Calculations on CH3N(CH3)CHCH2 adsorbed on Al-terminated NiAl(100) with rev-vdW-DF2 (remark: this method missed its lab check on binding energies) yield a G_ads (harmonic), 10 Pa, 200 °C of -0.94 eV, a G_ads (harmonic), 10 Pa, 300 °C of -0.63 eV and a G_ads (harmonic), 10 Pa, 400 °C of -0.33 eV. With r2SCAN+rVV10, we obtain for the band of the symmetric C-H stretch of CH3 bonded to C (one mode per cell) at the reacting site after the step Pt(MeCp)Me3 → Pt(MeCp)Me2* + Me* on bare Mo(110) surface (1.1 nm² cell) (remark: not checked against measurements; other bonds also changed, which the equation doesn't show; the product may have lower forms) an IR intensity per cell with the field normal to the surface of 20 km/mol.